Computed values

HSE gives HgZn2In2O6 (R3m, no. 160) a heat of formation of -1.2 eV atom⁻¹. DFT-LDA gives Li4ZnCuAl2 (Cmmm, no. 65) (remark: doubtful: it includes the strain energy of another functional's geometry) a heat of formation of -0.1 eV atom⁻¹. r2SCAN+rVV10 predicts that BiSb3STe5 (R3m, no. 160) has a heat of formation of -0.2 eV atom⁻¹. RPA@r2SCAN gives KRhS2 (R-3m, no. 166) a heat of formation of -1.0 eV atom⁻¹. DFT-LDA gives TaIrAl (P-62m, no. 189) (remark: doubtful: it includes the strain energy of another functional's geometry) a heat of formation of -0.6 eV atom⁻¹. RPA@r2SCAN gives Ta2MoN3 (R32) a heat of formation of -0.9 eV atom⁻¹. BEEF-vdW predicts that BaTiMnSb2O (Pmmm, no. 47) (remark: doubtful: it includes the strain energy of another functional's geometry) has a heat of formation of -1.1 eV atom⁻¹. LAK gives BeMg2ZnSeTe3 (Amm2, no. 38) (remark: doubtful: it includes the strain energy of another functional's geometry) a heat of formation of -0.8 eV atom⁻¹. PET-OMat-S (machine-learned potential) gives Rb3VSe4 (I-43m, no. 217) a heat of formation of -1.0 eV atom⁻¹. MACE-MPA-0 (machine-learned potential) predicts that ordered In0.5Ga0.5AsO4 (Immm, no. 71) has a heat of formation of -1.5 eV atom⁻¹. r²SCAN gives ordered TiZn0.75Hg0.25 (I4/mmm, no. 139) a heat of formation of -0.2 eV atom⁻¹. MACE-MPA-0 (machine-learned potential) predicts that RbCdClBr2 (P21/m) has a heat of formation of -1.4 eV atom⁻¹. r²SCAN predicts that Cu2Zn3O5 (R3m) has a heat of formation of -1.1 eV atom⁻¹. HSE predicts that TaRu5 (P-62m, no. 189) has a heat of formation of -0.1 eV atom⁻¹. rSCAN predicts that Rb2CaCl4 (I4/mmm, no. 139) (remark: doubtful: it includes the strain energy of another functional's geometry) has a heat of formation of -2.4 eV atom⁻¹. HSE predicts that Sr2CdBi2 (Cmc21) has a heat of formation of -0.8 eV atom⁻¹. GGA-PBEsol predicts that NiPdAgIn (Pmmm) has a heat of formation of -0.2 eV atom⁻¹. PET-OMat-S (machine-learned potential) gives Zr8Pt2AgAu (I4/mmm, no. 139) a heat of formation of -0.5 eV atom⁻¹. PET-OMat-S (machine-learned potential) predicts that CrAlH6 (R-3, no. 148) has a heat of formation of 0.1 eV atom⁻¹. r²SCAN gives TiRu2Ge (P4/mmm) a heat of formation of -0.7 eV atom⁻¹. GGA-PBEsol predicts that potassium metaaluminate (P63/mmc, no. 194) has a heat of formation of -2.5 eV atom⁻¹. As measured, KAlO2 (Pbca) has a formation enthalpy of -1141 kJ/mol (298 K). PET-OMAD-S (machine-learned potential) gives ordered In0.75Ga0.25 (Pm-3m, no. 221) a heat of formation of 0.0 eV atom⁻¹. MACE-MPA-0 (machine-learned potential) gives Sc3PdO (I4/mcm, no. 140) a heat of formation of -1.6 eV atom⁻¹. vdW-DF-C09 gives BaLiSn (P63/mmc, no. 194) a heat of formation of -0.6 eV atom⁻¹. r²SCAN predicts that MgY2Ag (P4/mmm, no. 123) has a heat of formation of -0.2 eV atom⁻¹. GGA-PBEsol predicts that Ca4Po3Te (Pm-3m, no. 221) has a heat of formation of -1.4 eV atom⁻¹. MACE-MPA-0 (machine-learned potential) predicts that ZrVNiSi3 (Amm2) has a heat of formation of -0.5 eV atom⁻¹. HSE predicts that HfZrMo2Ge2 (I4mm) has a heat of formation of -0.6 eV atom⁻¹. AM05 gives ordered In0.4Ga0.4Al0.2As0.6P0.4 (Cm, no. 8) (remark: doubtful: it includes the strain energy of another functional's geometry) a heat of formation of -0.3 eV atom⁻¹. MACE-MPA-0+D3(BJ) (machine-learned potential) gives MgZn5TeSSe4 (Cm, no. 8) a heat of formation of -0.7 eV atom⁻¹. DFT-LDA predicts that KAgO2 (C2/c, no. 15) has a heat of formation of -0.9 eV atom⁻¹. GGA-PBEsol gives YZrB4 (P6/mmm, no. 191) a heat of formation of -0.9 eV atom⁻¹.